First-principles data

## Ca2TeCl2 (space group P-3m1, no. 164)
PBEsol results
ε(0): 11

## Sc4Y (space group I4/mmm, no. 139)
r²SCAN results
remark: without LO-TO splitting
highest Γ-point phonon frequency: 198 cm^-1

## ScLiGa2 (space group R-3m)
PET-MAD-S 1.6 (machine-learned potential) results
remark: without LO-TO splitting
highest Γ-point phonon frequency: 488 cm^-1

## Mg2AgBO4 (space group I-42m, no. 121)
PET-OMat-S (machine-learned potential) results
elastic modulus C44: 67.53 GPa
Poisson's ratio (Hill): 0.326
longitudinal sound speed in the polycrystalline material: 6.739 km/s
transverse elastic wave velocity in the polycrystal: 3.423 km/s
Debye temperature from elastic constants: 516.6 K

## TiY3N4 (space group Cmmm, no. 65)
PET-OMat-S (machine-learned potential) results
remark: without LO-TO splitting
highest Γ-point phonon frequency: 606 cm^-1

## Ag2Cs3I (space group P4/mmm, no. 123)
LDA results
remark: doubtful: it relaxed to a cell whose proportions differ from the given one's by over 8%
compression modulus: 14 GPa

## BiLa2O2 (space group I4/mmm, no. 139), -0.8% equibiaxial strain in (001)
WC results
D(E) averaged from about 0.2 eV below to about 0.2 eV above EF: 0.158 states/eV per atom

## Cd3FeCu2O6 (space group C2/m)
HSE06 results
remark: doubtful
average volume per atom: 12 Å^3/atom